Computed values

CaGa3Al (I4mm, #107)
functional: LDA+SOC
density of states within about 0.2 eV of the Fermi energy: 0.204 states/eV per atom